Calculated properties

| crystal | symmetry | case | functional | remark | surface energy σ [J/m2] |
|---|---|---|---|---|---|
| Hf3Sn2O8 | P21/c | (101) surface | r²SCAN | perhaps lowered by a distortion | 1.10 |
| Lu5Pd2Cu | I4/mcm | (112) surface | r²SCAN | - | 1.19 |
| Zn$_{3}$Pt (1 1 1) | Pm$\bar{3}$m, No. 221 | - | r²SCAN | - | 1.01 |
| Pd$_{3}$Ni$_{3}$Mo$_{2}$W (1 1 1) | Pmmn, No. 59 | nonmagnetic calculation | r²SCAN | - | 2.24 |
| LiCu2Se2 | P-421m | (101) surface | r²SCAN | - | 0.42 |
| Pt$_{8}$Ir$_{4}$Th (3 1 0) | I4/mmm, No. 139 | - | r²SCAN | - | 1.91 |
| Zn15Hf16RuO48 | P1 | (001) surface | r²SCAN | may be polar | 1.58 |
| Al$_{3}$BC (0 0 1) | Pnma, No. 62 | - | r²SCAN | - | 1.74 |
| Ir$_{3}$Zr$_{5}$C (0001) | P6$_{3}$/mcm, No. 193 | - | r²SCAN | - | 2.02 |
| perovskite lanthanum yttrium oxide (1 2 1) | - | - | r²SCAN | - | 1.13 |
| OsPd11Au4Sn16 | P-3m1 | (10-11) surface | r²SCAN | - | 0.96 |
| Ti$_{3}$Hf$_{3}$C$_{2}$N$_{3}$ (0 2 1) | Cm, No. 8 | - | r²SCAN | - | 2.37 |